DFT results

Task: estimate the HISS result for intermetallic AuSn2 [R-3m] (remark: doubtful).
Answer: lowest zone-center optical phonon frequency (negative if imaginary) 102.2 cm⁻¹

Q: What does DFT (r2SCAN) give for C4 Mo1 Si1 V2 [P3m1] (-1.5% biaxial strain in the (0001) plane)?
A: The lowest zone-center optical phonon frequency (negative if imaginary) is 73.81 cm⁻¹.